First-principles data

Compound	Method	Remark	Log10 of the forward rate constant in s⁻¹ (200 °C)	Log10 of the forward rate constant in s⁻¹ (300 °C)	Log10 of the forward rate constant in s⁻¹ (400 °C)	Log10 of the backward rate constant in s⁻¹ (300 °C, per site at unit coverages)
the reaction IrI2* → IrI* + I* on Ir(111)	harmonic transition-state theory on r²SCAN+rVV10//rev-vdW-DF2	the same calculation in rev-vdW-DF2 missed its lab check on barriers	9.0	9.6	10.0	8.9